chlorine-terminated Ge(110) surface, reaction PH3(g) + Cl* → PH2* + HCl(g) (exchange with a surface group; the two bonds swap partners) at a surface Ge atom, 1.36 nm² cell / r2SCAN+rVV10 (remark: includes the strain of a crowded layer) / d(P–Ge) at the TS (bond formed): 2.36 Å / d(H–Cl) at the TS (bond formed): 1.37 Å / transition-state interatomic distance of the P–H bond broken in the reaction: 1.87 Å / transition-state interatomic distance of the Ge–Cl bond broken in the reaction: 3.30 Å / lower bound on the TS imaginary frequency: 104 cm-1